We ran r2SCAN with semicore states on a Ga atom (bonded to 4 O at 1.81 to 1.88 Å) in InGaZnO4 (amorphous) (defect-free, quenched sample 8) (remark: such values missed their lab check; a learned potential made the glass) and found that its ⁷¹Ga quadrupolar coupling constant C_Q is -15.2 MHz.